Calculated properties

LAK on r2SCAN geometries run on amorphous Ga2O3, O atom (neighbours Ga at 1.83 Å (which has 4 O), Ga at 1.84 Å (4 O), Ga at 1.90 Å (3 O); 2.99 Å from the defect) at an O vacancy holding one H (charge 0; as H on metal; the missing O was bonded to 4 Ga; nearest metals Ga at 1.6 Å, Ga at 2.0 Å, Ga at 2.2 Å, Ga at 2.2 Å and Ga at 3.3 Å) (remark: not checked against measurements; a learned potential made the glass; it may ionize in a larger cell; this form is never the stable one in HSE06) finished: ¹⁷O isotropic hyperfine coupling constant = -106 MHz, smallest-magnitude principal component of the oxygen-17 hyperfine interaction = -97.0 MHz, ¹⁷O hyperfine tensor eigenvalue of second-largest magnitude = -97.0 MHz, ¹⁷O hyperfine coupling Azz (largest-magnitude principal value) = -123 MHz
LAK on r2SCAN geometries run on a-In-Zn-O (cation ratio In:Zn = 1:5), O atom (neighbours Zn at 1.98 Å (which has 3 O), Zn at 2.01 Å (4 O), In at 2.11 Å (4 O), Zn at 2.14 Å (5 O); 2.71 Å from the defect) at an O vacancy (charge +1; the missing O was bonded to 1 In and 4 Zn; nearest metals Zn at 2.0 Å, Zn at 2.0 Å, Zn at 2.0 Å, In at 2.5 Å and Zn at 2.7 Å) (remark: not checked against measurements; a learned potential made the glass; it may ionize in a larger cell; this form is never the stable one in HSE06) finished: ¹⁷O isotropic hyperfine coupling constant = -20.8 MHz, smallest-magnitude principal component of the oxygen-17 hyperfine interaction = -13.9 MHz, ¹⁷O hyperfine tensor eigenvalue of second-largest magnitude = -14.1 MHz, ¹⁷O hyperfine coupling Azz (largest-magnitude principal value) = -34.3 MHz
LAK on r2SCAN geometries run on amorphous InGaZnO4 (cooled at 3 K/ps), O atom (neighbours Ga at 1.81 Å (which has 4 O), Zn at 1.95 Å (4 O), In at 2.19 Å (6 O); H at 2.20 Å; 2.2 Å from the defect) at interstitial H (charge 0; as H on metal; nearest metals Zn at 1.7 Å, Ga at 2.1 Å, Zn at 2.8 Å, Ga at 3.2 Å and In at 3.4 Å) (remark: a learned potential made the glass; this form is never the stable one in HSE06) finished: ¹⁷O isotropic hyperfine coupling constant = -39.1 MHz, smallest-magnitude principal component of the oxygen-17 hyperfine interaction = -21.5 MHz, ¹⁷O hyperfine tensor eigenvalue of second-largest magnitude = -21.7 MHz, ¹⁷O hyperfine coupling Azz (largest-magnitude principal value) = -74.2 MHz
HSE06 on r2SCAN geometries run on a-Ga-Zn-O (cation ratio Ga:Zn = 1:5), O atom (neighbours Zn at 1.85 Å (which has 3 O), Zn at 1.89 Å (4 O), Zn at 1.89 Å (4 O); 3.14 Å from the defect) at interstitial H (charge 0; as H on metal; nearest metals Zn at 1.7 Å, Zn at 1.8 Å, Zn at 3.1 Å, Zn at 3.3 Å and Ga at 3.3 Å) (remark: a learned potential made the glass; the structure isn't a minimum in HSE06; this form is never the stable one in HSE06) finished: ¹⁷O isotropic hyperfine coupling constant = -9.4 MHz, smallest-magnitude principal component of the oxygen-17 hyperfine interaction = 4.2 MHz, ¹⁷O hyperfine tensor eigenvalue of second-largest magnitude = 4.9 MHz, ¹⁷O hyperfine coupling Azz (largest-magnitude principal value) = -37.1 MHz